DFT results

* TlUF6 in R-3: LDA+U harmonic mean of the directional hole effective masses 1.006 m_0, largest local spin magnetic moment μ_spin 0.842 μ_B
* Rb3SbF6 in R3: MS-PBEl (remark: doubtful) harmonic mean of the directional hole effective masses 7.625 m_0
* Ag3GeF7 in R3m: PBEsol (remark: doubtful) harmonic mean of the directional hole effective masses 2.935 m_0
* Cs4Au2PBi in Amm2: MS0 harmonic mean of the directional hole effective masses 1.051 m_0, median photon energy hν for optical transitions 3.338 eV